Simulation summary

When ordered Ga0.5Al0.5Sb [Pmm2] is calculated with LDA, the hole mass (harmonic mean over directions) is 0.081 m_e.
When Al2PAsO8 [Cmmm] is calculated with r2SCAN+D3(BJ), the hole mass (harmonic mean over directions) is 1.317 m_e.
When K2NiBr5 [I4mm] is calculated with HSE06 (remark: doubtful), the hole mass (harmonic mean over directions) is 0.677 m_e.
We ran r²SCAN on BaSrCa2O2Te2 [P3m1] and found that its hole mass (harmonic mean over directions) is 0.859 m_e.
When BaAs2B2O7 [R32] is calculated with mTASK, the hole mass (harmonic mean over directions) is 1.379 m_e.
We ran MS-B86bl on AgInGeTe2S2 [C2] (remark: doubtful) and found that its hole mass (harmonic mean over directions) is 0.374 m_e.
We ran r²SCAN on BaPdO3 [P63/mmc] (remark: doubtful) and found that its hole mass (harmonic mean over directions) is 2.909 m_e.
When RbLiCdSe2 [I-4m2] is calculated with PBEsol, the hole mass (harmonic mean over directions) is 0.452 m_e, the shear modulus (Hill average) is 13.19 GPa, the Young's modulus (Hill average) is 33.52 GPa, the elastic constant C11 is 57.46 GPa and the elastic constant C12 is 9.03 GPa.